Calculated properties

formula, symmetry, theory, result
scheelite-type PbMoO4, -, G0W0 with spin-orbit coupling, computed bandgap energy 4.25 eV
BiPoI, P-3m1, r2SCAN+rVV10, magnetization M 0.00 μB/atom